We ran HSE06 on r2SCAN geometries on an H atom (neighbours In at 1.89 Å (which has 4 O), In at 2.06 Å (5 O), In at 2.20 Å (5 O); nearest O at 2.48 and 2.66 Å) at an O vacancy holding one H (charge 0; as H on metal; the missing O was bonded to 4 In; nearest metals In at 2.1 Å, In at 2.1 Å, In at 2.1 Å, In at 2.6 Å and In at 2.9 Å) in amorphous In-Ga-Zn-O (In:Ga:Zn = 3:2:1) (remark: not checked against measurements; a learned potential made the glass; it may ionize in a larger cell; this form is never the stable one in HSE06) and found that its ¹H isotropic hyperfine parameter a is 19.1 MHz, its weakest principal hyperfine coupling to the hydrogen-1 nucleus is 16.3 MHz, its ¹H hyperfine coupling tensor principal component (intermediate in magnitude) is 16.6 MHz and its principal value of A(¹H) with the largest magnitude is 24.3 MHz.

We ran HSE06 on r2SCAN geometries on an H atom (neighbours In at 1.89 Å (which has 4 O), In at 1.91 Å (4 O); nearest O at 2.78 and 2.85 Å) at an O vacancy holding one H (charge 0; as H on metal; the missing O was bonded to 3 In; nearest metals In at 2.1 Å, In at 2.2 Å, In at 2.3 Å, Ga at 3.0 Å and Zn at 3.4 Å) in amorphous In-Ga-Zn-O (In:Ga:Zn = 4:2:3) (remark: not checked against measurements; a learned potential made the glass; it may ionize in a larger cell; this form is never the stable one in HSE06) and found that its ¹H isotropic hyperfine parameter a is 20.6 MHz, its weakest principal hyperfine coupling to the hydrogen-1 nucleus is 17.5 MHz, its ¹H hyperfine coupling tensor principal component (intermediate in magnitude) is 18.2 MHz and its principal value of A(¹H) with the largest magnitude is 26.0 MHz.

We ran DFT-r2SCAN on an H atom (neighbours Ga at 1.72 Å (which has 4 O), Zn at 1.74 Å (3 O); nearest O at 2.48 and 2.61 Å) at an O vacancy holding one H (charge 0; as H on metal; the missing O was bonded to 2 Ga and 1 Zn; nearest metals Ga at 1.7 Å, Zn at 2.0 Å, Ga at 2.3 Å, Zn at 3.0 Å and Zn at 3.4 Å) in low-density amorphous InGaZnO$_{4}$ (5.24 g/cm³) (remark: not checked against measurements; a learned potential made the glass; it may ionize in a larger cell; this form is never the stable one in HSE06) and found that its ¹H isotropic hyperfine parameter a is 10.9 MHz, its weakest principal hyperfine coupling to the hydrogen-1 nucleus is 9.8 MHz, its ¹H hyperfine coupling tensor principal component (intermediate in magnitude) is 10.1 MHz and its principal value of A(¹H) with the largest magnitude is 12.8 MHz.

When an H atom (neighbours Ga at 1.67 Å (which has 3 O), Ga at 1.97 Å (4 O); nearest O at 2.50 and 2.51 Å) at an O vacancy holding one H (charge 0; as H on metal; the missing O was bonded to 3 Ga; nearest metals Ga at 1.5 Å, Ga at 1.7 Å, Ga at 2.7 Å, Ga at 2.8 Å and Ga at 3.4 Å) in amorphous Ga2O3 is calculated with HSE06 on r2SCAN geometries (remark: not checked against measurements; a learned potential made the glass; this form is never the stable one in HSE06), the ¹H isotropic hyperfine parameter a is 152 MHz, the weakest principal hyperfine coupling to the hydrogen-1 nucleus is 145 MHz, the ¹H hyperfine coupling tensor principal component (intermediate in magnitude) is 148 MHz and the principal value of A(¹H) with the largest magnitude is 164 MHz.